First-principles data

compound  symmetry  system  theory  remark  result
PdRuSi<sub>2</sub>  P4/mmm  -  PET-OMAD-S (machine-learned potential)  -  lowest q = 0 optical phonon frequency ν<sub>opt</sub> (minus sign if imaginary) 56.03 cm⁻¹
SnMgO<sub>2</sub>  I4mm  -  rVV10  -  volume per atom 18 Å^3/atom
ZnCdI<sub>3</sub>Br  P1  -  DFT (LDA)  doubtful  hole effective mass m<sub>h</sub>* harmonically averaged over directions 0.684 m_e
NiAs-type niobium(II) sulfide  -  started as NiAs type  GW (G0W0 from PBE)  -  density of states within about 0.2 eV of the Fermi energy 0.642 states/eV per atom; mean Fermi velocity ⟨v<sub>F</sub>⟩ 5.807 10⁵ m/s
AgNa<sub>2</sub>AsSe<sub>4</sub>  I-4  -  DFT-PBEsol  -  volume per atom 26 Å^3/atom
Pb<sub>5</sub>SrSi<sub>2</sub>Cl<sub>4</sub>  C2/m  -  r2SCAN+SOC  doubtful: it includes the strain energy of another functional's geometry  heat of formation -0.7 eV atom⁻¹
IrZrLiSi  F-43m  -  DFT-HSE06  -  volume per atom 15 Å^3/atom
TlSmSe<sub>2</sub>  R-3m  -  LDA (VWN)  -  density of states within about 0.2 eV of the Fermi energy 3.152 states/eV per atom; mean Fermi velocity ⟨v<sub>F</sub>⟩ 0.559 10⁵ m/s; near-E<sub>F</sub> spin polarization 95.80 %; largest on-site spin moment 5.373 μ_B
GaNi<sub>2</sub>Ag  P4/mmm  -  DFT-r2SCAN  -  volume per atom 13 Å^3/atom
Cs2ZnGeTe4  I-42m  on the lattice of Cs2ZnSnTe4  evGW0@PBEsol  -  theoretical bandgap 2.0 eV
CsNa2SbSeS3  Cm  -  GW (G0W0 from r2SCAN)  -  theoretical smallest valence-to-conduction band gap at the same k-point 4.162 eV
HfV2WO10  P4  -  r2SCAN+rVV10  -  theoretical smallest valence-to-conduction band gap at the same k-point 1.454 eV